Relaxed structures from a DFT study of the reaction SiHMe3 → SiMe3* + H* (dissociative adsorption) on bare Pt(111)

They can include metastable forms and reference structures, such as a clean host or a free molecule. Learned potentials proposed many of the starting structures, and made any amorphous part.

A slab (C3H10Pt64Si), relaxed in r2SCAN+rVV10 with the first 32 atoms held:
78
Lattice="11.1024 0 0 -5.5512 9.615 0 0 0 27.5" pbc="T T F"
Pt 0 1.603 6
Pt 2.776 1.603 6
Pt 5.551 1.603 6
Pt 8.327 1.603 6
Pt -1.388 4.006 6
Pt 1.388 4.006 6
Pt 4.163 4.006 6
Pt 6.939 4.006 6
Pt -2.776 6.41 6
Pt 0 6.41 6
Pt 2.776 6.41 6
Pt 5.551 6.41 6
Pt -4.163 8.814 6
Pt -1.388 8.814 6
Pt 1.388 8.814 6
Pt 4.163 8.814 6
Pt 1.388 0.801 8.266
Pt 4.163 0.801 8.266
Pt 6.939 0.801 8.266
Pt 9.715 0.801 8.266
Pt 0 3.205 8.266
Pt 2.776 3.205 8.266
Pt 5.551 3.205 8.266
Pt 8.327 3.205 8.266
Pt -1.388 5.609 8.266
Pt 1.388 5.609 8.266
Pt 4.163 5.609 8.266
Pt 6.939 5.609 8.266
Pt -2.776 8.012 8.266
Pt 0 8.012 8.266
Pt 2.776 8.012 8.266
Pt 5.551 8.012 8.266
Pt 5.555 0.004 10.504
Pt 8.324 0.005 10.504
Pt -1.389 2.415 10.515
Pt 1.386 2.405 10.505
Pt 4.164 2.404 10.508
Pt 6.941 2.422 10.533
Pt -0.01 4.809 10.522
Pt 2.782 4.809 10.503
Pt 5.569 4.799 10.533
Pt -4.153 7.204 10.515
Pt -1.392 7.201 10.523
Pt 1.377 7.205 10.512
Pt 4.167 7.206 10.504
Pt -2.775 9.612 10.505
Pt 5.549 9.613 10.504
Pt 8.312 4.799 10.553
Pt 0 1.595 12.788
Pt 2.772 1.6 12.789
Pt 5.553 1.592 12.79
Pt 8.323 1.591 12.79
Pt -1.388 3.964 12.832
Pt 1.409 3.991 12.784
Pt 4.156 4.012 12.789
Pt -2.812 6.43 12.832
Pt 0.042 6.433 12.835
Pt 2.779 6.413 12.791
Pt 5.54 6.411 12.791
Pt -4.169 8.817 12.789
Pt -1.391 8.838 12.785
Pt 1.392 8.814 12.792
Pt 4.163 8.813 12.789
Pt 6.907 3.987 12.983
H -1.366 5.617 13.674
Si 6.814 3.935 15.334
H 5.235 2.01 15.587
H 8.357 1.999 15.649
H 4.357 3.545 15.603
H -1.852 3.522 15.717
H -3.419 6.248 15.724
H 5.917 6.243 15.657
C 5.274 3.048 15.932
C 8.315 3.034 16.003
C 6.79 5.684 16.008
H 5.279 3.04 17.029
H 8.258 3.017 17.098
H 6.746 5.64 17.102

A slab (C3H10Pt64Si), relaxed in r2SCAN+rVV10 with the first 32 atoms held:
78
Lattice="11.1024 0 0 -5.5512 9.615 0 0 0 27.5" pbc="T T F"
Pt 0 1.603 6
Pt 2.776 1.603 6
Pt 5.551 1.603 6
Pt 8.327 1.603 6
Pt -1.388 4.006 6
Pt 1.388 4.006 6
Pt 4.163 4.006 6
Pt 6.939 4.006 6
Pt -2.776 6.41 6
Pt 0 6.41 6
Pt 2.776 6.41 6
Pt 5.551 6.41 6
Pt -4.163 8.814 6
Pt -1.388 8.814 6
Pt 1.388 8.814 6
Pt 4.163 8.814 6
Pt 1.388 0.801 8.266
Pt 4.163 0.801 8.266
Pt 6.939 0.801 8.266
Pt 9.715 0.801 8.266
Pt 0 3.205 8.266
Pt 2.776 3.205 8.266
Pt 5.551 3.205 8.266
Pt 8.327 3.205 8.266
Pt -1.388 5.609 8.266
Pt 1.388 5.609 8.266
Pt 4.163 5.609 8.266
Pt 6.939 5.609 8.266
Pt -2.776 8.012 8.266
Pt 0 8.012 8.266
Pt 2.776 8.012 8.266
Pt 5.551 8.012 8.266
Pt 5.554 0.004 10.503
Pt 8.323 0.006 10.504
Pt -1.39 2.414 10.515
Pt 1.385 2.404 10.506
Pt 4.163 2.403 10.508
Pt 6.94 2.423 10.534
Pt -0.012 4.808 10.523
Pt 2.782 4.808 10.503
Pt 5.569 4.799 10.534
Pt -4.155 7.205 10.514
Pt -1.394 7.201 10.523
Pt 1.376 7.205 10.509
Pt 4.167 7.206 10.504
Pt -2.777 9.612 10.506
Pt 5.548 9.613 10.505
Pt 8.311 4.798 10.555
Pt -0.001 1.594 12.79
Pt 2.769 1.599 12.793
Pt 5.547 1.592 12.789
Pt 8.324 1.592 12.791
Pt -1.39 3.96 12.834
Pt 1.406 3.991 12.783
Pt 4.154 4.008 12.788
Pt -2.817 6.43 12.833
Pt 0.041 6.433 12.831
Pt 2.78 6.413 12.787
Pt 5.541 6.412 12.792
Pt -4.171 8.816 12.791
Pt -1.393 8.837 12.784
Pt 1.391 8.815 12.788
Pt 4.162 8.813 12.788
Pt 6.906 3.987 12.99
H -1.356 5.621 13.659
Si 6.765 3.909 15.339
H 5.909 1.567 15.565
H 4.294 4.25 15.555
H 5.15 5.794 15.647
H 7.674 1.6 15.652
H -1.924 4.325 15.824
H -2.83 5.845 15.803
C 6.765 2.133 15.943
C 5.195 4.741 15.937
C 8.231 4.794 16.099
H 6.709 2.138 17.038
H 5.168 4.688 17.033
H 8.132 4.75 17.19

A slab (C3H10Pt64Si), relaxed in r2SCAN+rVV10 with the first 32 atoms held:
78
Lattice="11.1024 0 0 -5.5512 9.615 0 0 0 27.5" pbc="T T F"
Pt 0 1.603 6
Pt 2.776 1.603 6
Pt 5.551 1.603 6
Pt 8.327 1.603 6
Pt -1.388 4.006 6
Pt 1.388 4.006 6
Pt 4.163 4.006 6
Pt 6.939 4.006 6
Pt -2.776 6.41 6
Pt 0 6.41 6
Pt 2.776 6.41 6
Pt 5.551 6.41 6
Pt -4.163 8.814 6
Pt -1.388 8.814 6
Pt 1.388 8.814 6
Pt 4.163 8.814 6
Pt 1.388 0.801 8.266
Pt 4.163 0.801 8.266
Pt 6.939 0.801 8.266
Pt 9.715 0.801 8.266
Pt 0 3.205 8.266
Pt 2.776 3.205 8.266
Pt 5.551 3.205 8.266
Pt 8.327 3.205 8.266
Pt -1.388 5.609 8.266
Pt 1.388 5.609 8.266
Pt 4.163 5.609 8.266
Pt 6.939 5.609 8.266
Pt -2.776 8.012 8.266
Pt 0 8.012 8.266
Pt 2.776 8.012 8.266
Pt 5.551 8.012 8.266
Pt 0 -0.001 10.509
Pt 2.779 -0.001 10.505
Pt 5.556 0.016 10.51
Pt 8.325 0.006 10.504
Pt -1.388 2.404 10.507
Pt 1.39 2.407 10.505
Pt 4.171 2.407 10.524
Pt -0.004 4.808 10.502
Pt 2.792 4.803 10.51
Pt 8.307 4.795 10.538
Pt -4.162 7.21 10.507
Pt -1.389 7.207 10.502
Pt 1.392 7.213 10.501
Pt 4.169 7.206 10.504
Pt 6.938 2.426 10.556
Pt 5.571 4.795 10.556
Pt 0.005 1.602 12.794
Pt 2.756 1.59 12.784
Pt 5.553 1.55 12.829
Pt 8.351 1.584 12.789
Pt -1.366 4.008 12.79
Pt 1.385 4.01 12.786
Pt 4.121 4.032 12.829
Pt -2.761 6.426 12.789
Pt 0.01 6.414 12.785
Pt 2.776 6.416 12.79
Pt 5.55 6.438 12.789
Pt -4.16 8.817 12.794
Pt -1.386 8.807 12.786
Pt 1.394 8.809 12.79
Pt 4.167 8.814 12.792
Pt 7.012 4.047 13.042
H 5.484 3.165 13.671
Si 7.327 4.225 15.38
H -1.307 4.632 15.548
H -2.195 6.161 15.558
H 8.236 1.922 15.67
H 5.791 6.164 15.683
H 6.477 1.922 15.84
H 4.907 4.642 15.839
C -2.217 5.123 15.904
C 7.386 2.484 16.069
C 5.849 5.143 16.073
H -2.19 5.132 17.001
H 7.495 2.534 17.158
H 5.945 5.203 17.163

A slab (C3H10Pt64Si), relaxed in r2SCAN+rVV10 with the first 32 atoms held:
78
Lattice="11.1024 0 0 -5.5512 9.615 0 0 0 27.5" pbc="T T F"
Pt 0 1.602 6
Pt 2.776 1.602 6
Pt 5.551 1.602 6
Pt 8.327 1.602 6
Pt -1.388 4.006 6
Pt 1.388 4.006 6
Pt 4.163 4.006 6
Pt 6.939 4.006 6
Pt -2.776 6.41 6
Pt 0 6.41 6
Pt 2.776 6.41 6
Pt 5.551 6.41 6
Pt -4.163 8.814 6
Pt -1.388 8.814 6
Pt 1.388 8.814 6
Pt 4.163 8.814 6
Pt 1.388 0.801 8.266
Pt 4.163 0.801 8.266
Pt 6.939 0.801 8.266
Pt 9.715 0.801 8.266
Pt 0 3.205 8.266
Pt 2.776 3.205 8.266
Pt 5.551 3.205 8.266
Pt 8.327 3.205 8.266
Pt -1.388 5.609 8.266
Pt 1.388 5.609 8.266
Pt 4.163 5.609 8.266
Pt 6.939 5.609 8.266
Pt -2.776 8.012 8.266
Pt 0 8.012 8.266
Pt 2.776 8.012 8.266
Pt 5.551 8.012 8.266
Pt 5.551 0.013 10.512
Pt 1.39 2.405 10.504
Pt 4.17 2.412 10.522
Pt 6.932 2.412 10.522
Pt 9.712 2.405 10.504
Pt 0 4.811 10.504
Pt 2.786 4.803 10.514
Pt 8.316 4.803 10.514
Pt -1.393 7.211 10.503
Pt 1.393 7.211 10.503
Pt 4.178 7.2 10.532
Pt 6.923 7.2 10.532
Pt -5.551 9.614 10.507
Pt -2.777 9.609 10.502
Pt 2.777 9.609 10.502
Pt 5.551 4.824 10.551
Pt 0 1.605 12.787
Pt 2.753 1.592 12.783
Pt 5.551 1.555 12.835
Pt 8.35 1.592 12.783
Pt -1.381 4.009 12.787
Pt 1.382 4.009 12.787
Pt 4.127 4.027 12.83
Pt 6.975 4.028 12.83
Pt -2.768 6.419 12.789
Pt 0 6.41 12.789
Pt 2.767 6.419 12.789
Pt -4.154 8.817 12.787
Pt -1.387 8.81 12.79
Pt 1.386 8.809 12.791
Pt 4.154 8.816 12.787
Pt 5.551 6.446 12.981
H 5.552 3.175 13.674
Si 5.55 6.551 15.331
H -3.107 6.167 15.649
H 3.101 6.191 15.648
H -4.658 8.874 15.593
H 4.677 8.882 15.592
H 7.113 4.637 15.718
H 3.968 4.652 15.715
C 5.558 8.328 15.93
C 4.016 5.706 16.001
C 7.075 5.692 16.002
H 5.557 8.328 17.027
H 4.03 5.764 17.096
H 7.061 5.752 17.097
